{"formula": "InB3N4", "sg": "P-43m", "xc": "r2SCAN", "calculated bandgap [eV]": 3.9}
{"formula": "AgCoSe2", "sg": "I-42d", "xc": "PBEsol", "density of states within about 0.2 eV of the Fermi energy [states/eV per atom]": 0.919, "maximum spin magnetic moment on a single atom [μ_B]": 1.226}
{"formula": "Fe2Co3Ge", "sg": "P-3m1", "case": "uniaxially strained by -3% along [0001]", "xc": "r2SCAN", "a-axis lattice constant [Å]": 4.054, "c lattice constant [Å]": 4.803, "D_calc [g/cm³]": 8.773, "mean nearest-neighbour (NN) spacing [Å]": 2.391, "min. Fe–1NN distance [Å]": 2.385, "longest Fe–X distance (X = first-shell neighbor) [Å]": 2.850}
{"formula": "Y2S3", "sg": "C2/c", "xc": "HSE06", "calculated bandgap [eV]": 2.7, "experimental value": "Y2S3 (monoclinic, P21/m): band gap 2.58 eV"}
{"formula": "CdHgZn3S3Te2", "sg": "Cm", "xc": "HSE06", "remark": "without LO-TO splitting", "top zone-centre optical mode [cm^-1]": 308}
{"formula": "Al2B", "sg": "P-3m1", "xc": "LDA", "density of states within about 0.2 eV of the Fermi energy [states/eV per atom]": 0.266}
{"formula": "CoSi", "sg": "C2/m", "xc": "AM05", "remark": "doubtful: it includes the strain energy of another functional's geometry", "energy difference ΔE with respect to the P213 phase [meV/atom]": 96.32}
{"formula": "NaLi2As", "sg": "Fm-3m", "case": "using the NaLi2Sb cell parameters", "xc": "HSE12", "calculated bandgap [eV]": 1.6}
{"formula": "K3ZnF6", "sg": "P-1", "xc": "PET-MAD-S 1.6 (machine-learned potential)", "lowest zone-center optical phonon frequency (negative if imaginary) [cm^-1]": 68.01}
{"formula": "SrPtH4", "sg": "Immm", "xc": "PBEsol", "directional harmonic mean hole mass ⟨1/mh*⟩⁻¹ [m₀]": 0.421, "G_Hill [GPa]": 20.08, "VRH Young's modulus [GPa]": 52.23, "Poisson's ratio (Voigt–Reuss–Hill average)": 0.301, "polycrystalline longitudinal elastic wave velocity vl [km s⁻¹]": 3.235}
{"formula": "Mg4HgZnTe6", "sg": "P3m1", "xc": "SevenNet-l3i5 (machine-learned potential)", "remark": "without LO-TO splitting", "top zone-centre optical mode [cm^-1]": 226}
{"formula": "Ac4SeS3Cl4", "sg": "P-43m", "xc": "r2SCAN", "remark": "doubtful", "directional harmonic mean hole mass ⟨1/mh*⟩⁻¹ [m₀]": 1.496}